{"compound": "SnPb4Ge5", "space_group": "I-4", "method": "r2SCAN meta-GGA", "mean atomic volume [Å3/atom]": 31.3}
{"compound": "WTaS3Se", "space_group": "P3m1", "method": "DFT-LDA", "mean atomic volume [Å3/atom]": 18.2}